DFT results

With HSE06, we obtain for BaSrZnLaTe4 (P2/m) an elastic Debye temperature of 157.4 K. With HSE06, we obtain for InAl7N2Sb6 (Pmm2) (on the lattice of InAl7N2As6) a theoretical band gap of 0.0 eV.